Within r²SCAN, a Ga atom (bonded to 4 O; 3.56 Å from the defect) at an O vacancy holding two H (charge +2; as one H on metal and a hydroxyl; the missing O was bonded to 2 In and 1 Zn; nearest metals In at 2.1 Å, Zn at 2.1 Å, In at 2.2 Å, Ga at 2.9 Å and Zn at 3.4 Å) in amorphous InGaZnO4 (cooled at 3 K/ps) (remark: such values missed their lab check; a learned potential made the glass) is found to have a gallium-71 quadrupolar coupling C_Q of 20.7 MHz and a quadrupolar asymmetry parameter ηQ of 0.47.